First-principles data

With r²SCAN+D3(BJ), we obtain for Sr4AsP3F4 (No. 8) an electronic DOS in a window of about ±0.4 eV centered on the Fermi energy of 0.148 states/eV per atom and a mixing energy relative to SrAsF and SrPF in the Cmcm structure of 2.821 meV/atom.
With PBEsol+DMFT, we obtain for Pt substituting for Ir in TiFeIrGa (F-43m) (1 in 8) a long-time d-shell moment in the paramagnet (maximum over sites) of 0.341 μB and a maximum equal-time d-shell moment of 1.718 μB.
With r²SCAN, we obtain for Cu_Mg in BaMg2FeH8 (No. 164) (1 in 6) a total magnetic moment per cell of 1 μB and a largest on-site spin moment of 0.267 μB.
With SCAN+rVV10, we obtain for Si_Ga⁰ in Ta5GaSi2 (No. 140) (32-atom cell) an electronic DOS in a window of about ±0.4 eV centered on the Fermi energy of 0.278 states/eV per atom.
Calculations on Ta2Sn3S7Se3 (No. 8) with r²SCAN+D3(BJ) yield an E_f of -0.74 eV atom⁻¹.
With PET-OMat-S (machine-learned potential), we obtain for a (100) slab of HfPtPd2 (No. 139) (7.9 Å film) a surface formation energy of 1.87 J m-2.
With r²SCAN, we obtain for a two-dimensional crystal of Ta2CrS6 (No. 12) (1 layer) (remark: doubtful: it includes the strain energy of another functional's geometry) an E_f of -1.12 eV atom⁻¹.
Calculations on a (11-20) slab of V2SnO6 (No. 162) (9.7 Å film) with LDA yield a calculated VBM–CBM gap of 0.00 eV.
Calculations on a (0001) film of RhPd (about 9 Å thick ({0001} on the underlying hexagonal axes)) with HSE06 yield a calculated VBM–CBM gap of 0.00 eV.
With HSE06, we obtain for Co_Ni (site 1 of 2) in Mg2Ni3O8 (No. 12) (1 in 6) a unit-cell edge length a of 9.958 Å, a b of 5.555 Å, a unit cell dimension c of 4.731 Å, a mean dopant–neighbour distance over the 6 closest atoms of 1.851 Å and a change in average atomic volume of -0.218 %.
With r²SCAN+rVV10, we obtain for As_S (next to 3 Mo) in TaMoS4 (No. 187) (1 in 16) an electronic DOS in a window of about ±0.4 eV centered on the Fermi energy of 0.483 states/eV per atom.
With r²SCAN, we obtain for Mg2HgSe2Te (Cmc21) (remark: doubtful) an effective mass of electrons of 0.18 m_e.
Calculations on CrRuPt4 (Amm2) with PBEsol yield a net magnetization of 0.18 μB/atom.
With PBEsol, we obtain for Al3GaSe2S2Te2 (P1) an E_f of -0.70 eV atom⁻¹.
With r²SCAN+SOC, we obtain for V_S⁰ (next to 1 Ta and 2 Zr) in Zr3TaS8 (No. 166) (24-atom cell, from the pure elements) (remark: doubtful: it includes the strain energy of another functional's geometry) a defect formation energy of 3.81 eV.
Calculations on Ti2IrCo2PtAl2 (No. 115) with revTPSS yield an electronic DOS in a window of about ±0.4 eV centered on the Fermi energy of 0.404 states/eV per atom, a spin polarisation in the vicinity of the Fermi level of 58.03 % and a largest on-site spin moment of 1.313 μB.
With optB86b-vdW+U, we obtain for the (001) surface of Ba2NiN2 (I4/mmm) (18.9 Å film) a largest on-site spin moment of 1.272 μB.
Calculations on a (11-20) slab of YIr2O6 (No. 162) (7.8 Å film) with PBEsol (remark: not the ground state; doubtful) yield a workfunction of 5.36 eV.
With EAM (force field), we obtain for a (0001) slab of Ta4Mo3 (No. 166) (6.5 Å film) a surface formation energy of 2.90 J m-2.
Calculations on the (11-20) surface of BaZnSn (P63/mmc) (9.3 Å film) with GAM yield an ionisation energy of 3.06 eV.
With EAM (force field), we obtain for a (0001) slab of TaCo3 (No. 194) (8.2 Å film) a surface formation energy of 2.05 J m-2.
Calculations on La_W (12-fold site) in A15 tungsten (3.12% La) with r²SCAN yield an electronic DOS in a window of about ±0.4 eV centered on the Fermi energy of 0.519 states/eV per atom.
Calculations on a (001) slab of ZrCoGe (No. 129) (6.4 Å film) with MACE-MPA-0 (machine-learned potential) yield a surface formation energy of 1.47 J m-2.
Calculations on Cl_Se (site 3 of 6) in In5Ga3Te2Se6 (No. 1) (1 in 12) with r²SCAN+D4 yield a substitutional energy of 0.72 eV.
Calculations on a (11-20) slab of SnSi8C (No. 160) (5.6 Å film) with HISS (remark: doubtful) yield a calculated direct band gap of 0.647 eV.
Calculations on As_Te (site 1 of 2) in Zn3SSeTe (No. 6) (1 in 4) with PET-OMat-S (machine-learned potential) yield a substitutional energy of 0.96 eV.
With PBEsol, we obtain for a (001) slab of hafnium dodecaboride (No. 225) (11.0 Å film) a workfunction of 5.28 eV.
With DD-RSH-CAM, we obtain for CsRbK2Cl4 (No. 10) a calculated largest energy gap near the Fermi level of 8.793 eV and a calculated occupied-unoccupied gap of 8.793 eV.
With r²SCAN, we obtain for MgGa2Se4 (P-42m) a volume of 25.4 Å³/atom.
Calculations on RbKZnSi (No. 38) with PBEsol yield a calculated VBM–CBM gap of 0.41 eV.
Calculations on Fe2PdMnCo5 (No. 8) with PBEsol (remark: doubtful) yield an E_f of 0.06 eV atom⁻¹.
With PBEsol, we obtain for S substituting for I in Rb3OI (Pm-3m) (1 in 8) a total magnetic moment per cell of 1 μB and a largest on-site spin moment of 0.131 μB.